Calculated properties

rev-vdW-DF2//r2SCAN+rVV10 predicts that the reaction O-SiH3* + iPrOH → O-SiH2(OiPr)* + H2 (co-reactant's ligand exchange; following O-H* + SiH3(NiPr2) → O-SiH3* + HNiPr2; the grafted Si is bonded to one O of the surface) on hydroxylated α-cristobalite SiO2(101) (single silanols, 4.9 OH/nm²) (simulation cell of area 1.63 nm²) (remark: r2SCAN+rVV10 missed its lab check on barriers; a higher saddle may lie on the way) has an activation energy from the adsorbed state of 1.33 eV, a transition-state energy relative to the separated reactants of 0.47 eV and a ΔE‡_rev (adsorbed products → TS) of 1.92 eV.
RPBE//r2SCAN+rVV10 gives the reaction C5H5* → C5H4* + H* (ligand's decomposition on a metal; following CpH → C5H5* + H) on Ta(110) clean surface (surface supercell of 1.23 nm²) an activation energy E_a of 0.87 eV and a reverse barrier of 1.23 eV.